DFT results

Nb2Ni3Ir3 (Pmmm)
functional: DFT (r2SCAN)
interband part of Im ε(ω) at a photon energy of 3 eV: 31
interband part of Im ε(ω) at a photon energy of 5 eV: 9.2

Pt3Ga2Bi (#63)
functional: DFT (r2SCAN)
interband part of Im ε(ω) at a photon energy of 0.5 eV: 127
interband part of Im ε(ω) at a photon energy of 0.75 eV: 73
interband part of Im ε(ω) at a photon energy of 1 eV: 44
interband part of Im ε(ω) at a photon energy of 1.25 eV: 32
interband part of Im ε(ω) at a photon energy of 1.5 eV: 21
interband part of Im ε(ω) at a photon energy of 2 eV: 15

SrMgRh (Pnma)
functional: DFT (r2SCAN)
interband part of Im ε(ω) at a photon energy of 3 eV: 9.3
interband part of Im ε(ω) at a photon energy of 5 eV: 3.0

Zr4Al3C6 (#194)
functional: DFT (r2SCAN)
interband part of Im ε(ω) at a photon energy of 0.5 eV: 0.00
interband part of Im ε(ω) at a photon energy of 0.75 eV: 0.15
interband part of Im ε(ω) at a photon energy of 1 eV: 15
interband part of Im ε(ω) at a photon energy of 1.25 eV: 18
interband part of Im ε(ω) at a photon energy of 1.5 eV: 10
interband part of Im ε(ω) at a photon energy of 2 eV: 6.5

SrZnAl3 (#63)
functional: DFT (r2SCAN)
interband part of Im ε(ω) at a photon energy of 0.5 eV: 31
interband part of Im ε(ω) at a photon energy of 0.75 eV: 32
interband part of Im ε(ω) at a photon energy of 1 eV: 19
interband part of Im ε(ω) at a photon energy of 1.25 eV: 18
interband part of Im ε(ω) at a photon energy of 1.5 eV: 23
interband part of Im ε(ω) at a photon energy of 2 eV: 28

Y2PdPt9 (P4/mmm)
functional: DFT (r2SCAN)
interband part of Im ε(ω) at a photon energy of 0.5 eV: 93
interband part of Im ε(ω) at a photon energy of 0.75 eV: 60
interband part of Im ε(ω) at a photon energy of 1 eV: 42
interband part of Im ε(ω) at a photon energy of 1.25 eV: 39
interband part of Im ε(ω) at a photon energy of 1.5 eV: 29
interband part of Im ε(ω) at a photon energy of 2 eV: 21

Ag2CuIn (I-4m2)
functional: DFT (r2SCAN)
interband part of Im ε(ω) at a photon energy of 3 eV: 9.3
interband part of Im ε(ω) at a photon energy of 5 eV: 3.8

Hf3Rh2Ir (P-3m1)
functional: DFT (r2SCAN)
interband part of Im ε(ω) at a photon energy of 3 eV: 9.0
interband part of Im ε(ω) at a photon energy of 5 eV: 14

MgRuGe2 (#63)
functional: DFT (r2SCAN)
interband part of Im ε(ω) at a photon energy of 3 eV: 20
interband part of Im ε(ω) at a photon energy of 5 eV: 14

Zr2V2C3 (C2/m)
functional: DFT (r2SCAN)
interband part of Im ε(ω) at a photon energy of 0.5 eV: 50
interband part of Im ε(ω) at a photon energy of 0.75 eV: 40
interband part of Im ε(ω) at a photon energy of 1 eV: 29
interband part of Im ε(ω) at a photon energy of 1.25 eV: 24
interband part of Im ε(ω) at a photon energy of 1.5 eV: 22
interband part of Im ε(ω) at a photon energy of 2 eV: 18

LaYAu2Si2 (#164)
functional: DFT (r2SCAN)
interband part of Im ε(ω) at a photon energy of 0.5 eV: 37
interband part of Im ε(ω) at a photon energy of 0.75 eV: 28
interband part of Im ε(ω) at a photon energy of 1 eV: 26
interband part of Im ε(ω) at a photon energy of 1.25 eV: 29
interband part of Im ε(ω) at a photon energy of 1.5 eV: 24
interband part of Im ε(ω) at a photon energy of 2 eV: 14

Mg12Ga6Al (#148)
functional: DFT (r2SCAN)
interband part of Im ε(ω) at a photon energy of 3 eV: 6.2
interband part of Im ε(ω) at a photon energy of 5 eV: 1.3

Fe6CoIr (#123)
functional: DFT (r2SCAN)
interband part of Im ε(ω) at a photon energy of 3 eV: 15
interband part of Im ε(ω) at a photon energy of 5 eV: 6.4

La4ZnSe3 (I4/mmm)
functional: r²SCAN+rVV10
interband part of Im ε(ω) at a photon energy of 3 eV: 3.9
interband part of Im ε(ω) at a photon energy of 5 eV: 6.5

Mg2Au3Al2 (#12)
functional: DFT (r2SCAN)
interband part of Im ε(ω) at a photon energy of 3 eV: 10
interband part of Im ε(ω) at a photon energy of 5 eV: 3.7

CaAuGaAl (#38)
functional: DFT (r2SCAN)
interband part of Im ε(ω) at a photon energy of 0.5 eV: 32
interband part of Im ε(ω) at a photon energy of 0.75 eV: 31
interband part of Im ε(ω) at a photon energy of 1 eV: 21
interband part of Im ε(ω) at a photon energy of 1.25 eV: 21
interband part of Im ε(ω) at a photon energy of 1.5 eV: 23
interband part of Im ε(ω) at a photon energy of 2 eV: 24